Simulation summary

Cs$_2$AsP$_2$ (C2/m) by PBE0 (remark: doubtful: it includes the strain energy of another functional's geometry) -> energy of mixing from Cs2As3 and Cs2P3 in the Fmmm structure 20.10 meV/atom